Calculated properties

hybrid DFT (HSE06) gives Mn2AuI8 (C2/m) a sizes of the largest moments within atomic spheres (Mn) of 4.45 μB.
DFT (r2SCAN) predicts that ordered Hf0.75Ti0.25Si (Pm, #6) has a theoretical band gap of 0.0 eV.
DFT (r2SCAN) predicts that BaCa2Mg (P4mm, #99) has a volume of 42 Å³ per atom.
r2SCAN+rVV10 predicts that Pb5Bi2S8 (P-3m1, #164) has a volume of 26 Å³ per atom.
r2SCAN+rVV10 predicts that TlAgPuCl6 (P-31c, #163) has a formation energy of -1.6 eV per atom.
DFT (r2SCAN) predicts that HfTaPt4 (C2/m) has an electrons per atom (filled shells, Hf 5d) of 2.9, a band centre from the Fermi level (filled shells, Hf 5d) of -3.08 eV, an electrons per atom (filled shells, Ta 5d) of 3.8, a band centre from the Fermi level (filled shells, Ta 5d) of -3.35 eV, an electrons per atom (filled shells, Pt 5d) of 8.9 and a band centre from the Fermi level (filled shells, Pt 5d) of -3.35 eV.
DFT (r2SCAN) predicts that ReIr2 (Cmcm) has a states at the Fermi level per eV per atom of its element (Re 5d) of 0.46 and a states at the Fermi level per eV per atom of its element (Ir 5d) of 0.48.
DFT (r2SCAN) predicts that Sc5ZrCo6 (Cmmm) has a mean Bader basin volume (Sc) of 10.7 Å³, a mean Bader basin volume (Zr) of 14.3 Å³ and a mean Bader basin volume (Co) of 19.9 Å³.